Calculated properties

We ran DFT-HSE06 on Hf2Mg3Ru (P4/mmm, #123) (remark: doubtful: it includes the strain energy of another functional's geometry) and found that its formation enthalpy is -0.2 eV atom⁻¹.